Crystal; System; Theory; Remark; Result
clean silicon (001) 2×1 surface under an equibiaxial in-plane strain of +1.5%; "reaction Ge2H6(g) → GeH3* + GeH3* (dissociative adsorption; the two halves go to facing atoms of two dimer rows) at whichever two nearby dimer atoms give the lowest path (bare Si and bare Si), 2.44 nm² cell"; transition-state theory on HSE06-D3(BJ)//r²SCAN+rVV10; "r2SCAN+rVV10 missed its lab check on barriers; a barrierless path may exist; a spin crossing wasn't calculated; the path was followed in a higher electronic state"; "lg(r/s⁻¹) per free surface site, gas → TS, 1 Torr, 400 °C 3.5; lg(r/s⁻¹) per free surface site, gas → TS, 1 Torr, 600 °C 3.3; lg(r/s⁻¹) per free surface site, gas → TS, 1 Torr, 800 °C 3.2; lg(r/s⁻¹) per free surface site, gas → TS, 1 Torr, 1000 °C 3.1; log10 of the surface reaction rate constant in s⁻¹, starting from the adsorbed state, at 400 °C 9.8; log10 of the surface reaction rate constant in s⁻¹, starting from the adsorbed state, at 600 °C 10.4"
polar orthorhombic (Pca21) HfO₂ with Si on 6.25% of the cation sites; (111) film at +2% biaxial strain, one quasi-random Hf30Si2O64 cell; DFT-LDA; not checked against measurements; "εr^S (static, mean) 26.4; static dielectric constant normal to the film at fixed strain 26.0; tr(ε∞)/3 5.05; static dielectric constant along the long a axis at fixed strain 19.7; strain-clamped static dielectric constant εbb 29.8; κ along the polar axis c (static, fixed strain) 29.9"
gas-phase ion-pair formation e⁻ + Si(SiMe3)Cl2 → Si(SiMe3)Cl⁺ + Cl⁻ + e⁻; -; PBE0-D3(BJ)//ωB97X-D3(BJ); not checked against measurements; thermodynamic energy threshold E_thr at 0 K 7.60 eV
clean Ru(0001) surface; "reaction [C2H3O2]* + Hf(NEtMe)4 → NEtMe* + [C2H3O2]Hf(NEtMe)3* (Hf(NEtMe)4 = tetrakis(ethylmethylamido)hafnium) at a full inhibitor layer of acetic acid (bound by AcOH → C2H3O2* + ½ H2; 7.6 per nm²), less one molecule per cell,, 1.57 nm² cell, gas at 10 Pa"; transition-state theory on optB88-vdW//r²SCAN+rVV10; "not checked against measurements; from a constrained structure, not a true saddle; the final products' energy is unknown; with estimated vibrations"; "log₁₀ of the net reaction rate per surface site (s⁻¹) at 150 °C, side reactions ignored -32.3; log₁₀ of the net reaction rate per surface site (s⁻¹) at 250 °C, side reactions ignored -27.4; log₁₀ of the net reaction rate per surface site (s⁻¹) at 350 °C, side reactions ignored -24.1"
In-Ga-Zn oxide (amorphous, 2:2:1 metal atomic ratio); O atom (bonded to 3 In and 1 Ga at 1.93 to 2.53 Å), defect-free, quenched sample 6; LAK on r²SCAN geometries; "such values missed their lab check; a learned potential made the glass"; ¹⁷O NMR quadrupolar coupling parameter C_Q 3.19 MHz
adsorbed H₂ on the O-terminated TiN(111) surface, where O fully occupies the next N layer and every third O carries one H; coverage 1.08 per nm², intact; r²SCAN+rVV10; "not checked against measurements; an idealized termination"; adsorbate binding energy Eb (more negative = stronger binding) -0.08 eV
aqueous conversion of C6H7O7⁻ (singlet, protonated at alcohol O and carboxyl O ×2) to C6H7O7⁻ (singlet, closed by a hydrogen bond from an acidic OH to another of its oxygens, protonated at alcohol O and carboxyl O ×2); ligand, in any protonation state: citrate; ωB97M-V/SMD//B3LYP-D4 with no outer waters; not checked against measurements; standard Gibbs energy change at 25 °C -15.6 kJ/mol
polar orthorhombic (Pca21) Hf0.5Zr0.5O2 with La on 6.25% of the cation sites, Ge on 3.12% of the cation sites and compensating vacancies on 1.56% of the O sites; stress-free, one quasi-random Zr15Hf14La2GeO63 cell, lowest unconstrained path found for polarization reversal in 32 formula units; DFT-LDA; not checked against measurements; polarization switching barrier 15.7 meV per formula unit